## α-cristobalite SiO<sub>2</sub>(101) slab with single (Q3) silanols at a coverage of 4.9 nm⁻², C atom (in C12H31AlN3; bonded to 3 H and C; 1.8 Å above the adsorbate-free surface's top heavy atom; one of 3 alike) of reacted Al(NEt2)3 (turned into C12H31AlN3 (with H from the slab, on O)), adsorbed at a surface density of 0.61 × 10¹⁴ per cm²
HSE06 ΔSCF on r2SCAN+rVV10 geometries results
remark: its lab check passed, but had no case like this; other products may be lower
C 1s XPS binding energy referred to the vacuum level of the surface before adsorption and calibrated to a single measured peak: 290.72 eV